- TiMnFeSn (F-43m): DFT (r2SCAN) unsigned on-site spin magnetic moment (Ti, w/ SOC) 1.08 μ_B, unsigned on-site spin magnetic moment (Mn, w/ SOC) 3.60 μ_B, unsigned on-site spin magnetic moment (Fe, w/ SOC) 2.74 μ_B, net spin moment μS from a spin-orbit calculation 4.87 μB per formula unit
- CuMn4PaS8 (copper manganese protactinium sulfide) (R3m, #160): DFT (r2SCAN) unsigned on-site spin magnetic moment (Mn, w/ SOC) 3.99 μ_B, net spin moment μS from a spin-orbit calculation 8.00 μB per formula unit
- Na2MnNpTe4 (P2/m): r2SCAN+rVV10 unsigned on-site spin magnetic moment (Mn, w/ SOC) 4.41 μ_B, unsigned on-site spin magnetic moment (Np, w/ SOC) 3.35 μ_B, net spin moment μS from a spin-orbit calculation 7.90 μB per formula unit
- LaRhSbO6 (P312): DFT (r2SCAN) unsigned on-site spin magnetic moment (Rh, w/ SOC) 0.51 μ_B, net spin moment μS from a spin-orbit calculation 0.99 μB per formula unit
- NiPt15Zn4 intermetallic (P4/mmm, #123): DFT (r2SCAN) unsigned on-site spin magnetic moment (Ni, w/ SOC) 0.94 μ_B
- LaNpO2Cl2 (P4mm): DFT (r2SCAN) unsigned on-site spin magnetic moment (Np, w/ SOC) 3.28 μ_B
- Co5Pt intermetallic (Cm, #8): DFT (r2SCAN) unsigned on-site spin magnetic moment (Co, w/ SOC) 1.99 μ_B, unsigned on-site spin magnetic moment (Pt, w/ SOC) 0.41 μ_B, net spin moment μS from a spin-orbit calculation 9.63 μB per formula unit
- Sr2YPtO6 (Fm-3m): DFT (r2SCAN) unsigned on-site spin magnetic moment (Pt, w/ SOC) 0.06 μ_B, net spin moment μS from a spin-orbit calculation 0.17 μB per formula unit
- LiPbUS4 (Imma): DFT (r2SCAN) unsigned on-site spin magnetic moment (U, w/ SOC) 1.09 μ_B
- Ta14WFe intermetallic (Cmmm, #65): DFT (r2SCAN) unsigned on-site spin magnetic moment (Fe, w/ SOC) 2.00 μ_B
- TiNbAuZn intermetallic (Pmmm, #47): DFT (r2SCAN) unsigned on-site spin magnetic moment (Ti, w/ SOC) 0.26 μ_B
- Ba2IrN2 (barium iridium nitride) (I4/mmm, #139): DFT (r2SCAN) unsigned on-site spin magnetic moment (Ir, w/ SOC) 0.17 μ_B, net spin moment μS from a spin-orbit calculation 0.61 μB per formula unit